Crystal  Symmetry  Case  Functional  Result
NiCu2Sn4  C2/m  -  HSE06  electronic density of states near the Fermi level (within about 0.2 eV) 0.267 states/eV per atom
Sc2Ni6B  Fm-3m  (111) surface, 8.6 Å film  PBEsol  electronic density of states near the Fermi level (within about 0.2 eV) 0.355 states/eV per atom
alpha-VIr  Cmmm  (100) slab, 8.6 Å film  HSE06  electronic density of states near the Fermi level (within about 0.2 eV) 0.617 states/eV per atom
Ca5Ag4Zn  P4/mmm  (101) slab, 7.2 Å film  LDA  electronic density of states near the Fermi level (within about 0.2 eV) 0.629 states/eV per atom
CaMgPt2Al2  P-3m1  (10-10) slab, 3.8 Å film  LDA  electronic density of states near the Fermi level (within about 0.2 eV) 0.537 states/eV per atom
HfTiInN  P-3m1  -  PBEsol  electronic density of states near the Fermi level (within about 0.2 eV) 0.406 states/eV per atom; G_H 98.91 GPa; Young's modulus (Voigt–Reuss–Hill average) 243.9 GPa; elastic tensor component C11 288.6 GPa; elastic tensor component C12 87.11 GPa; elastic tensor component C13 87.28 GPa
Np2Rh2In  P4/mbm  (100) slab, 3.7 Å film  LDA  electronic density of states near the Fermi level (within about 0.2 eV) 3.893 states/eV per atom; spin polarization near E_F 85.20 %
PtCu4  I4/m  (001) slab, 7.4 Å film  r²SCAN+SOC  electronic density of states near the Fermi level (within about 0.2 eV) 0.342 states/eV per atom